Simulation summary

S8SnTa2W in P3m1; DFT (LDA); volume 18.4 Å³/atom
FLaO3Se in P21/m; DFT-HSE06 (remark: without LO-TO splitting); highest zone-center phonon frequency 875 cm-1
AlCr6Si in P4/mmm; r2SCAN+rVV10 (remark: doubtful); density of states within about 0.2 eV of the Fermi level 0.453 states/eV per atom; spin polarisation near the Fermi level -98.67 %; largest spin moment on one atom 2.363 μB
Ga4HgP4Se in R3m; DFT (LDA); calculated band gap 0.57 eV
tetragonal zircon bismuth vanadium tetraoxide in I41/amd; DFT-PBEsol; lowest optical phonon at the zone centre (negative if imaginary) 70.17 cm⁻¹; mean electronic relative permittivity 5.794; long-wavelength refractive index (mean over directions) 2.407; birefringence (extraordinary less ordinary index) 0.364; vs experiment: BiVO4 (phase not stated): refractive index 2.45 (single crystal, at 670 nm, mean refractive index)
AlSnSr in P-6m2; PET-OMat-S (machine-learned potential); volume 29.9 Å³/atom
Al3NbNi2 in P4/mmm; DFT-PBEsol; phonon-limited resistivity at 300 K 13.2 μΩ cm
bct elemental silicon in I4/mmm, at 4 GPa; DFT-HSE06; calculated band gap 0.64 eV; vs experiment: Si (cubic, Fd-3m) at ambient pressure: band gap 1.11 eV
Ag3LiSe4Ti in P-43m; MS-B86bl; volume 25.7 Å³/atom
NScTi in P-6m2; HSE12s; calculated band gap 0.00 eV
AuBa2P in Fm-3m, +1.5% biaxial strain in the (111) plane; DFT-PBEsol (remark: doubtful); static dielectric constant 39.4
InO4ScZr2 in Cmmm; DFT-r2SCAN; density of states within about 0.2 eV of the Fermi level 0.377 states/eV per atom
Mg2AgZn2Hg in C2/m; HISS (remark: without LO-TO splitting); highest zone-center phonon frequency 249 cm-1
YNiB2 in Amm2, at 6 GPa; DFT-HSE06; lowest optical phonon at the zone centre (negative if imaginary) 150.8 cm⁻¹
AuLuPd2 in C2/m; DFT-HSE06; volume 17.3 Å³/atom
InTaSe4 in P2/c; MS2; density of states within about 0.4 eV of the Fermi level 0.153 states/eV per atom